First-principles data

1. orthorhombic ordered Ta0.25Nb0.75Mo (space group Pmmm): HSE06 formation energy -0.16 eV/atom
2. BaGa2Te4 (space group Cccm): r2SCAN+SOC formation energy -0.94 eV/atom